## purple gold (space group Fm-3m, no. 225), CaF2-type, under pure shear stress on (111) along [11-2]
DFT-r2SCAN results
distance between the Al-Al neighbours that the load stretches most (at 0% shear strain): 3.003 Å
distance between the Al-Al neighbours that the load stretches most (at 1.4% shear strain): 3.019 Å
distance between the Al-Al neighbours that the load stretches most (at 3.5% shear strain): 3.045 Å
distance between the Al-Al neighbours that the load stretches most (at 7% shear strain): 3.096 Å
distance between the Al-Al neighbours that the load stretches most (at 10.5% shear strain): 3.148 Å
distance between the Al-Al neighbours that the load stretches most (at 14% shear strain): 3.209 Å